{"formula": "monoclinic ZrO2", "sg": "P21/c", "case": "As on O's site, on the O site with 3 Zr neighbours at a mean 2.09 Å, net spin 0 μB at charge +7 and 1 μB at charge +6", "xc": "DD-r2SCAN", "remark": "it has rearranged away from the named sites; one charge is never the lowest (negative U); an unsure charge correction; one vibration describes it poorly; such values missed their lab check", "S (q = +7, from the q = +6 geometry)": 62, "effective vibrational quantum ħΩ at charge +7 along the generalized coordinate Q between charge states +7 and +6 [meV]": 35, "S (q = +6, from the q = +7 geometry)": 69, "effective vibrational quantum ħΩ at charge +6 along the generalized coordinate Q between charge states +7 and +6 [meV]": 29}
{"formula": "ordered GeSe₀.₂₅S₀.₇₅", "sg": "P-1, no. 2", "case": "point defect B_S, ordered compound, not a random alloy, Wyckoff site 2i, 3 × Ge at d_avg = 2.43 Å", "xc": "HSE06", "remark": "this charge state isn't settled", "nearest-neighbour B–Ge distance, charge state -1 [Å]": 2.07, "displacement of B from the lattice site in charge state -1 [Å]": 0.26, "nearest-neighbour B–Ge distance, charge state -3 [Å]": 2.09, "displacement of B from the lattice site in charge state -3 [Å]": 0.19}
{"formula": "an N dangling bond (backed by three Ga) near the interface of HfO2 on GaN(0001)", "case": "1.1 Å into the GaN from interface 2, the N face, (000-1), of GaN against HfO2, total charge +1, reaction: N-H + H on an anion → bare N + H2", "xc": "HISS", "remark": "one path at one site in one model; the bonds that change differ from those named; may include a change elsewhere in the stack; more than one step, with one saddle converged; a lower spin state wasn't relaxed; not checked against measurements", "energy barrier from the initial state to the transition state [eV]": 5.98}
{"formula": "amorphous InGaZnO₄ with 6.9 OH/nm²", "case": "band of the symmetric C-H stretch of CH3 bonded to Si (3 modes per cell) at the reacting site after the step O-H* + SiMe3(NMe2) → O-SiMe3* + HNMe2, simulation cell of 1.2 nm²", "xc": "r2SCAN+rVV10", "remark": "not checked against measurements; one small patch, and a learned potential made the glass; the product may have lower forms", "IIR per cell (E ⊥ surface) [km/mol]": 5.2}
{"formula": "hydroxylated monoclinic HfO₂ (-111) facet with 2.3 terminal OH and 2.3 μ-OH groups per nm²", "case": "surface O atom (bonded to H and Hf, and to Ga of the adsorbate; 0.1 Å above the adsorbate-free surface's top heavy atom) beside the adsorbed product of the step O-H* + GaEt3 → O-GaEt2* + C2H6, adsorbed at a surface density of 0.76 × 10¹⁴ per cm²", "xc": "r2SCAN on r2SCAN+rVV10 geometries", "remark": "the product may have lower forms", "ground-state q_Bader(O) [e]": -1.32, "Bader charge of O with the core hole (hole charge included) [e]": -0.83}
{"formula": "the reaction Ru(CH2CHCHCH2)(PhEt)* → Ru(CH2CHCHCH2)* + PhEt* on Ru(0001) precovered with 7.5 CO per nm²", "case": "1.59 nm² cell, PhEt: ethylbenzene", "xc": "harmonic transition-state theory on r2SCAN+rVV10//rev-vdW-DF2", "remark": "the same calculation in rev-vdW-DF2 missed its lab check on clean surfaces' barriers; an adsorbate's ring lies on the surface, and has nearly left its metal; an adsorbed state may be short-lived; may be too fast, as any rise to the separated fragments isn't counted", "200 °C forward rate constant, log10(k/s⁻¹)": 8.1, "300 °C forward rate constant, log10(k/s⁻¹)": 9.1, "400 °C forward rate constant, log10(k/s⁻¹)": 9.7}
{"formula": "alpha-quartz germanium oxide", "case": "Hᵢ-N_O pair, charge 0, atom: O with 2 Ge at 1.76 to 1.77 Å, 2.2 Å from the defect", "xc": "PBEsol ΔSCF on r2SCAN geometries", "remark": "such values missed their lab check", "ΔBE(O 1s) vs. defect-free bulk [eV]": 0.14}
{"formula": "(2×1) dimer reconstruction of silicon (100) bearing one chemisorbed hydrogen atom on each dimer atom", "case": "reaction Si-H* + TaCl5 → Si-Cl* + TaHCl4 (ligand's swap with surface hydrogen), simulation cell of area 1.18 nm²", "xc": "HSE06-D3(BJ)//r2SCAN+rVV10", "remark": "its k-points omit Γ, so the gap may be too wide", "theoretical gap between the highest occupied and lowest unoccupied levels of the unreacted thin slab (surface states included) [eV]": 2.12, "highest occupied level of the slab relative to the vacuum level before the reaction [eV]": -5.50, "pre-reaction slab LUMO (vs. vacuum) [eV]": -3.38, "theoretical HOMO–LUMO gap of the thin slab at the TS (including surface states) [eV]": 1.70, "theoretical band gap of the thin slab after the reaction step (surface states included, any gas-phase product removed) [eV]": 2.10, "top of the slab's occupied states referenced to vacuum after the step once any gaseous product has left [eV]": -5.72}
{"formula": "SiClI₂(a) → SiI₂(a) + Cl(a) step on the C49-TiSi₂(021) slab terminated by Si (bulk cell with a < c < b)", "xc": "rev-vdW-DF2", "remark": "this method missed its lab check; the surface itself rearranges; an adsorbate has partly split", "energy barrier for the surface reaction from the adsorbed initial state [eV]": 0.54}
{"formula": "Zr single atom on pristine InSe monolayer, free-standing", "xc": "rev-vdW-DF2 on r2SCAN+rVV10 geometries", "remark": "the same calculation in r2SCAN+rVV10 missed its lab check; may not be converged; the highest hop lies on one face, not in the crossing", "relative energy of the permeation transition state (reference: isolated atom) [eV]": -2.57}
{"formula": "Ta5N6", "sg": "P63/mcm", "case": "In on Ta's site, the lowest of the inequivalent sites", "xc": "r²SCAN", "remark": "not checked against measurements; the ideal crystal is unstable in this method", "heat of solution of indium (references: bulk In and bulk Ta) [eV]": 3.18}
{"formula": "the reaction CH3CH* + O* → CH2CH* + OH* on Rh(100)", "xc": "RPBE//rev-vdW-DF2", "remark": "a lower path, on which other bonds change too, may exist", "activation energy relative to the separately adsorbed reactants [eV]": 1.11}
{"formula": "amorphous InGaO_x (In/Ga = 1/2)", "case": "Ga atom (bonded to 4 O; 3.95 Å from the defect) (the higher in coupling of 2 such) at interstitial H (charge -1; as a hydroxyl; nearest metals Ga at 2.5 Å, In at 2.7 Å, Ga at 3.1 Å, In at 3.2 Å and Ga at 3.2 Å)", "xc": "r²SCAN", "remark": "such values missed their lab check; a learned potential made the glass; the structure isn't a minimum in HSE06; metals trap two of the electrons, and in HSE06 such forms are almost never as stable as charge +1; includes a lasting rearrangement of the glass", "gallium-71 quadrupolar coupling C_Q [MHz]": 18.4, "quadrupole asymmetry parameter η": 0.79}
{"formula": "clean Ta-terminated θ-TaN(0001)", "case": "ordered monolayer of the amine C8H19N (R-NH2 → RNH2*, R = octyl), packing density 4.48 molecules/nm², 1 per supercell", "xc": "rev-vdW-DF2", "remark": "this kind of calculation missed its lab check; such changes were mostly too negative", "work function difference (coated minus uncoated) [eV]": -2.83}
{"formula": "Pca2₁ ZrO₂ with 6.25% La on cation sites, compensated by vacancies on 1.56% of O sites", "case": "(001) layer under equibiaxial strain of 0%, one Zr₃₀La₂O₆₃ special quasi-random cell, domain-wall-free switching through Pbcm with oxygen displaced across the cation layers", "xc": "PBEsol", "remark": "not checked against measurements", "switching barrier Eb [meV per formula unit]": 129.1, "energy difference between the reversed and initial states at fixed dopant positions [meV per formula unit]": 4.5, "ferroelectric polarization Ps along c, half of the total reversal 2P_s [μC/cm2]": 65.9}
{"formula": "zinc-blende InP", "sg": "F-43m", "case": "Si on In's site next to a vacancy of P, charge 0, Cs symmetry, local vibrational mode: the 3rd highest of 6", "xc": "r²SCAN", "remark": "may lie within the host's longitudinal optical band", "²⁸Si→³⁰Si isotope shift of the harmonic frequency for the defect's Si atom [cm⁻¹]": -2.2}
{"formula": "trinickel aluminide (Ni₃Al)", "sg": "Pm-3m, no. 221", "case": "atomic site-swapping disorder, Bragg–Williams S = 0.90 (1 perfect order, 0 complete disorder), ferromagnetic initial moments, no thermal vibrations, orientationally averaged", "xc": "PBEsol + Kubo-Greenwood", "remark": "not checked against measurements; spin-orbit coupling, which is left out, would probably raise it; functionals differ widely on it; any ferromagnetism of this host is weak, and may not be real", "spin-resolved residual resistivity for spin aligned with the starting magnetization [μΩ·cm]": 79, "spin-down residual resistivity (spin antiparallel to the initial moments) [μΩ·cm]": 130}
{"formula": "thermal atomic layer deposition of W on W(110) using WCl₅, O₂ and NH₃, pulsed in that order", "case": "doses: 10 Pa for 2 s then 100 Pa for 10 s then 100 Pa for 10 s, with 5 s purges", "xc": "a mean-field microkinetic model on optB88-vdW//rev-vdW-DF2 (worse than guessing on published processes)", "remark": "this model missed its lab check; saturation is unsure, as dense layers rebuild the surface; no growth of W, with solid W17O47 favoured; that may be false, as this functional puts deposition too far uphill", "net W growth per cycle at 100 °C [atoms/nm²]": 0.00, "net W growth per cycle at 200 °C [atoms/nm²]": 0.00, "net W growth per cycle at 300 °C [atoms/nm²]": 0.00, "net W growth per cycle at 400 °C [atoms/nm²]": 0.00}
{"formula": "cubic yttrium(III) oxide", "case": "point defect Al_Y, charge state +2, S = 1, Y site with 6 O neighbors at 2.28 Å on average, approximate C2 symmetry", "xc": "PBEsol on HSE06 geometries", "total aluminum spin population [electrons]": -0.01, "total oxygen spin population [electrons]": 2.06, "total yttrium spin population [electrons]": -0.05}
{"formula": "amorphous In-Zn oxide (In:Zn = 1:1)", "case": "O atom (bonded to 3 In and 1 Zn at 2.02 to 2.37 Å), defect-free, quenched sample 6", "xc": "r2SCAN with semicore states", "remark": "such values missed their lab check; a learned potential made the glass", "¹⁷O C_Q [MHz]": 3.19}
{"formula": "the aqueous cleavage of the Si-Ge bond of SiH(GeH3)(OH)-GeH3 (a cluster model of SiGe) by HF with H3O⁺", "case": "3 further explicit waters, etchant at 1 mol/L, its parts already together, associative path", "xc": "LC-ωPBE-D3(BJ)/SMD//B3LYP-D4", "remark": "this method missed its lab check; the change with temperature is unreliable; ωB97M-V's barriers for Ge and SiGe are far above those from measured etch rates", "decadic logarithm of the Eyring–Polanyi rate per bond in s⁻¹ at 80 °C with the pre-formed etchant complex at 1 mol dm⁻³": -5.0}
{"formula": "metallic silver (Ag)", "sg": "Fm-3m, no. 225", "case": "diffusion of interstitial chlorine", "xc": "PBEsol on rescaled r2SCAN geometries", "remark": "not checked against measurements", "migration barrier for 3D diffusion without ZPE correction [eV]": 0.28, "energy barrier to diffusion in 3D with zero-point vibrational energy from r2SCAN [eV]": 0.27}
{"formula": "aqueous [Co(C10H13N2O8)(H2O)]⁻", "case": "distorted octahedral, quartet, ligand bound by 2 amine N and 3 carboxyl O, protonated at carboxyl O; ligand, in any protonation state: ethylenediaminetetraacetate", "xc": "ωB97M-V/SMD//B3LYP-D4 with no outer waters", "E(HOMO) [eV]": -8.777, "lowest virtual orbital energy εL (possibly a diffuse state) [eV]": 0.833, "continuum solvation energy [kJ mol⁻¹]": -373.7, "dipole moment about the center of mass [D]": 19.10}
{"formula": "zirconium(IV) silicate (ZrSiO₄)", "sg": "I4₁/amd, no. 141", "case": "point defect La_Zr, net spin moment: 2 μB for charge +1, 1 μB for charge 0", "xc": "HSE06 + one-dimensional multiphonon theory", "remark": "from an extrapolated curve; such values missed their lab check badly, and real capture can be far faster", "direct NMP hole capture cross section, 300 K, charge state 0 [cm²]": 3.8e-16, "direct NMP hole capture cross section, 150 K, charge state 0 [cm²]": 1.1e-16, "direct NMP hole capture cross section, 450 K, charge state 0 [cm²]": 8.3e-16, "direct multiphonon rate coefficient for hole capture at room temperature into the defect with initial charge q = 0 [cm³/s]": 2.3e-09, "apparent activation energy Eσ for hole capture at charge 0, from the cross-section near 300 K [eV]": 0.05}
{"formula": "α-cristobalite SiO₂ (101) with silanol number αOH = 4.9 nm⁻² (single silanols)", "case": "Ga atom (in C2H6GaN; bonded to N, and to 2 O of the surface) of the adsorbed product of the step O-Ga(NMe2)2* + H → O-Ga(NMe2)* + HNMe2 (earlier: Ga(NMe2)3 monomer binds at O-H and loses NMe2 as HNMe2), adsorbed at a surface density of 0.61 × 10¹⁴ per cm²", "xc": "HSE06 ΔSCF on r2SCAN+rVV10 geometries", "remark": "its lab check passed, but had no case like this; its calibration, in a metal, may not carry over; the product may have lower forms; about the mean of a spin-split line", "binding energy Eb of the gallium 2p3/2 level with respect to the vacuum level of the surface without adsorbates (calibrated to one measured line) [eV]": 1123.51}
{"formula": "Sr/Ti co-substituted wurtzite GaN with cation-site fractions of 25% Sr and 25% Ti", "case": "no applied stress, one SQS realization with cell contents Ga₂₄Sr₁₂Ti₁₂N₄₈", "xc": "LDA", "remark": "not checked against measurements", "ε⊥^S (static, E ⊥ c)": 13.59, "ε33^S (static)": 15.91}
{"formula": "amorphous In-Ga-Zn-O (In:Ga:Zn = 1:3:6)", "case": "Zn atom (bonded to 4 O; to 5 O without the defect; 2.60 Å from the defect) at an O vacancy holding two H (charge +2; as one H on metal and a hydroxyl; the missing O was bonded to 1 Ga and 3 Zn; nearest metals Ga at 1.6 Å, Zn at 2.1 Å, Zn at 2.1 Å, Zn at 2.6 Å and In at 3.4 Å)", "xc": "LAK on r2SCAN geometries", "remark": "such values missed their lab check; a learned potential made the glass", "⁶⁷Zn NMR quadrupolar coupling parameter C_Q [MHz]": 15.3}
{"formula": "hydroxylated MgO(111) surface (13.1 bridging OH/nm²)", "case": "band of the O-H stretch of weakly hydrogen-bonded OH bonded to Hf and three Mg (the higher in wavenumber of 2 such; one mode per cell) at the reacting site after the step O-H* + Hf(NMe2)4 → O-Hf(NMe2)3* + HNMe2, simulation cell of 0.9 nm²", "xc": "rev-vdW-DF2", "remark": "such values missed their lab check in r2SCAN+rVV10; the product may have lower forms", "vibrational frequency in the harmonic approximation [cm⁻¹]": 3641}
{"formula": "hydroxylated hexagonal La2O3(0001), with 10.0 OH per nm²", "case": "band of the O-H stretch of OH bonded to three La (one mode per cell) at the reacting site after the step O-H* + O-HfCl3* → (O)2HfCl2* + HCl (earlier: HfCl4 binds at O-H and loses Cl as HCl), 1.2 nm² cell", "xc": "rev-vdW-DF2", "remark": "one of several forms of this termination; the product may have lower forms", "average bond length for the stretching mode [Å]": 0.972}
{"formula": "4H-carborundum", "case": "Si_C-Cl_C pair, 4H polytype, charge +2, spin 1/2, on the hexagonal site of C and the quasi-cubic site of C, about Cs symmetry, nucleus: C with 4 Si at 1.84 to 1.88 Å, 1.84 Å from the atom with the most spin, mean of 2 alike", "xc": "HSE06", "¹³C hyperfine tensor eigenvalue with the smallest absolute value [MHz]": 21.1, "¹³C hyperfine tensor eigenvalue with the second-largest absolute value [MHz]": 21.4, "A(¹³C) principal value (largest in magnitude) [MHz]": 27.1, "part of the ¹³C hyperfine constant a_iso due to core-electron spin polarization [MHz]": -0.11}
{"formula": "2H-aluminium nitride", "case": "Mg_Al-Mg_Al pair, charge -1, spin 1/2, about Cs symmetry, nucleus: Mg with 4 N at 1.99 to 2.14 Å, part of the defect, 2.14 Å from the atom with the most spin", "xc": "DD-PBE0 on HSE06 geometries", "CQ(²⁵Mg) [MHz]": 16.5, "local spin population from Voronoi analysis [electrons]": 0.021}
{"formula": "HfSiO₄ (amorphous)", "case": "reaction Hf-O + CH3OH → Hf-OCH3 + H-O of one molecule with one Hf-O bond, at one representative 2.19 Å Hf–O bond, attacked Hf coordinated by 7 O, leaving O by 1 Si and 2 Hf at 87° and 136° to that bond", "xc": "transition-state theory on r2SCAN+rVV10", "remark": "not checked against measurements; a learned potential made the glass; other bonds change too; the search is unsure in glasses with a metal; the attacked bond doesn't fully break; no tunnelling or back reaction", "log10 of the number of reactions per bond per second at 400 °C when equilibrated with the gas at 1 bar": -10.9, "log10 of the number of reactions per bond per second at 900 °C when equilibrated with the gas at 1 bar": -4.8}